Simulation summary

With r2SCAN+rVV10, we obtain for cation-deficient wurtzite Al0.75Sc0.25N with 2.08% of cation sites vacant to compensate Zr on 6.25% of cation sites (0 GPa, Al32Sc12Zr3N48 quasirandom supercell, single configuration) (remark: this method missed its lab check) an electromechanical coupling coefficient k_t² of 19.8 %.